At the rVV10 level, Be4TeS3 [Pm] shows a min. optical phonon freq. at Γ (imag. as negative) of 96.01 cm-1.
According to DFT (r2SCAN), CsRbScInO4 [P2/m] has a theoretical density of 5.771 g/cm³, an average nearest-neighbor distance ⟨d_NN⟩ of 2.377 angstrom, an a of 5.778 angstrom, a lattice parameter b of 3.338 angstrom, a cell length c of 6.892 angstrom and a β (conventional cell) of 106.8 °.
According to DFT (r2SCAN), Li2LuYSe4 [P2/m] has a total (electronic + ionic) dielectric constant of 19.
At the BLYP level, Nb4NiRu [P2/m] shows a DOS within ~0.4 eV of E_F of 1.119 states/eV per atom.